compound; symmetry; system; theory; remark; orientationally averaged effective hole mass (harmonic average) [m₀]
Ca2In2O5; Ima2; +1% biaxial strain in the (001) plane, other dimensions held; r2SCAN meta-GGA; doubtful; 0.911
NbTaNa2O6; P4/mmm; -; PW91; doubtful; 1.672
TaSb2VO10; Amm2; (010) plane strained biaxially by +1.5%; DFT (PBEsol); doubtful; 5.744
SnBaCe2O6; R3; -; DFT (PBE); doubtful; 1.731